## barium aluminum silicide (Ba3Al2Si2), thin film exposing the (010) face, thickness ~10 Å, Ca replacing the outermost Ba atoms
DFT-PBE results
work function φ: 2.83 eV

## PtSeTe, neutral Te vacancy (site 1 of 3) in a sheet, 36-atom supercell
DFT-PBE results
work function φ: 4.99 eV

## rock-salt PbSe, (110) slab, 6.5 Å thick
DFT-PBE results
work function φ: 4.39 eV

## niobium vanadium carbide (NbVC) (P3m1), (11-20) slab, 7.5 Å thick
DFT (LDA) results
work function φ: 3.75 eV

## In (P63/mmc), (10-10) surface, 14.5 Å film
PBE+D3 results
work function φ: 3.80 eV
measured: In (tetragonal, I4/mmm): work function = 4.12 eV

## tin germanide (Sn4Ge3) (C2/m), (001) slab, 18.4 Å thick
DFT-PBE results
work function φ: 4.15 eV

## intermetallic NiAu (C2/m), (001) slab, 4.3 Å thick
vdW-DF-C09 results
work function φ: 5.16 eV

## NiAgCu2 (I-4m2), (100) surface, 7.4 Å film
DFT (r2SCAN) results
work function φ: 4.57 eV

## intermetallic Mg2AgZn (Fm-3m), (110) slab, 7.0 Å thick
DFT-PBE results
work function φ: 3.95 eV

## Li2MgTl (Fm-3m), (110) surface, 7.1 Å film
optB86b-vdW results
work function φ: 3.75 eV

## Zr3MoN4 (P-6m2), (11-20) surface, 7.8 Å film
DFT-PBE results
work function φ: 3.65 eV

## Co2NiSi6 (Immm), (100) surface, 3.8 Å film
DFT-PBE results
work function φ: 4.70 eV

## tantalum germanide (TaGe2), thin film exposing the (0001) face, thickness: approx. 9 Å
DFT-PBE results
work function φ: 4.31 eV

## intermetallic PdAuSn8 (C222), (100) slab, 9.9 Å thick
DFT (LDA) results
work function φ: 4.38 eV

## thorium germanide (ThGe2) (Cmcm), (001) slab, 9.9 Å thick
DFT (r2SCAN) results
work function φ: 3.61 eV

## titanium molybdenum carbide (TiMoC) (P3m1), (11-20) slab, 7.5 Å thick
DFT-PBE results
work function φ: 3.55 eV